Simulation summary

amorphous HfO2 film surface with an areal OH density of 6.7/nm², reaction [C2H5O]* + Hf(NEtMe)4 → NEtMe* + [C2H5O]Hf(NEtMe)3 (Hf(NEtMe)4 = tetrakis(ethylmethylamido)hafnium) at a full inhibitor layer of ethanol (bound by EtOH + OH* → C2H5O* + H2O; 5.9 per nm²), 1.19 nm² of surface per supercell by optB88-vdW//r2SCAN+rVV10 (remark: not checked against measurements; from a constrained structure, not a true saddle; one patch of a glass that a learned potential made) => E_TS − E(separated reactants) 1.69 eV
bare Ru(0001), reaction Si(NCO)4 → Si(NCO)3* + NCO* at a full inhibitor layer of (dimethylamino)trimethylsilane (bound by SiMe3(NMe2) → SiC5H14N* + ½ H2; 1.9 per nm²), less one molecule per cell,, 1.57 nm² cell, gas at 10 Pa by transition-state theory on rev-vdW-DF2//r2SCAN+rVV10 (remark: not checked against measurements; an unconfirmed saddle; with estimated vibrations) => E_a(from adsorbed state, 250 °C) in the Arrhenius rate law 1.55 eV, lg(k/s⁻¹) for the reaction starting from the adsorbed state, 250 °C -1.9, log10 of the backward rate constant (s⁻¹) at 250 °C 7.7, base-10 logarithm of the per-site forward rate in s⁻¹ at 250 °C, assuming no reverse reaction -1.9
clean (110) facet of W, reaction HfCl4 → HfCl3* + Cl* at a full inhibitor layer of (3-aminopropyl)triethoxysilane (bound by APTES → SiC7H18NO2* + C2H5O*; 1.3 per nm²), 1.48 nm² of surface per supercell by r2SCAN+rVV10 (remark: not checked against measurements; the inhibitors move aside, over an unknown barrier; the reference layer relaxed to a lower form) => E(adsorbed products) − E(separated reactants) -1.63 eV
pristine TiN(100), reaction CH3O3S* → CH3O2S* + O* at a full inhibitor layer of methanesulfonic acid (bound by MeSO3H → CH3SO3* + ½ H2; 5.6 per nm²), 1.78 nm² of surface per supercell by transition-state theory on optB88-vdW//r2SCAN+rVV10 (remark: r2SCAN+rVV10 missed its lab check on layers' densities and losses; the products may lie far above their lowest places; with estimated vibrations) => log10 of the backward rate constant (s⁻¹) at 250 °C 9.9
clean (111) facet of Cu, tricarbonyl(trimethylenemethane)ruthenium adsorbed on a full inhibitor layer of pivalic acid (bound by tBuCOOH → C5H9O2* + ½ H2; 3.4 per nm²), less one molecule per cell,, 1.48 nm² slab cell, gas phase at 10 Pa by transition-state theory on rev-vdW-DF2//r2SCAN+rVV10 (remark: not checked against measurements; the inhibitors move aside, over an unknown barrier; with estimated vibrations) => log10 of the fractional coverage of physisorbed or chemisorbed intact molecules in equilibrium with the gas at 250 °C, not counting reactions -10.7
SiOCH, modeled as methylated amorphous SiO2 with 2.8 Si-CH3 and 1.4 OH per nm², bis(hexafluoroacetylacetonato)copper adsorbed on a full inhibitor layer of (dimethylamino)trimethylsilane (bound by SiMe3(NMe2) + H* → SiC3H9* + C2H7N; 0.7 per nm²), 1.45 nm² of surface per supercell by transition-state theory on ωB97M-V//r2SCAN+rVV10 (remark: not checked against measurements; crowded by its periodic images; one patch of a glass that a learned potential made; the slab may have a lower form; with estimated vibrations) => E_a(molecular desorption, 250 °C) in the Arrhenius rate law 0.97 eV, log10 of the rate constant for non-dissociative desorption in s⁻¹ at 150 °C 6.9, log10 of the rate constant for non-dissociative desorption in s⁻¹ at 250 °C 9.1, log10 of the rate constant for non-dissociative desorption in s⁻¹ at 350 °C 10.6
Mo(110), with half a layer of O in threefold hollows (2×1), MoO2Cl2 adsorbed on a full inhibitor layer of (dimethylamino)trimethylsilane (bound by SiMe3(NMe2) → SiC3H9* + C2H6N*; 1.1 per nm²), 1.82 nm² cell, gas at 10 Pa by transition-state theory on optB88-vdW//r2SCAN+rVV10 (remark: not checked against measurements; the inhibitors move aside, over an unknown barrier; with estimated vibrations) => log10 of the fractional coverage of physisorbed or chemisorbed intact molecules in equilibrium with the gas at 400 °C, not counting reactions 0.0